Simulation summary

r²SCAN+D4 run on Fr2LuAgBr6 in I4/mmm finished: calculated widest band gap in the vicinity of the Fermi level = 3.586 eV, calculated HOMO-LUMO energy gap ΔEHL = 3.586 eV
PBEsol+D3(BJ) run on SrMgAg2Ga2, (10-10) surface slab, approximately 12 Å thick (remark: doubtful) finished: DOS within ~0.2 eV of EF = 0.533 states/eV per atom
MN12-SX run on SiSTe in P2_1/c finished: calculated energy band gap = 2.7 eV
HSE06 run on RhAg2F8 in C2/m, (100) surface, 14.5 Å film (remark: doubtful: the cells may be in different spin or electronic states, so their differences needn't come from the stated change) finished: DOS within ~0.2 eV of EF = 0.108 states/eV per atom, spin polarization near the Fermi level = -70.13 %
r²SCAN run on Ta2NbVW2Mo2 in Cmcm finished: mean atomic volume = 16 Å³/atom
PBEsol run on TlAsTe2 in R3m, (11-20) slab, d_slab = 8.3 Å finished: electron affinity χ = 4.0 eV
vdW-DF3-opt1 run on TaMo2 in P4/mmm, (110) surface, 9.0 Å film finished: electron work function = 4.7 eV
PBEsol run on Mg2Ge2SbAs2P in C2 finished: aggregate compressional wave velocity VP = 4.631 km/s, aggregate shear-wave velocity VS = 2.401 km/s, ΘD (elastic) = 272.3 K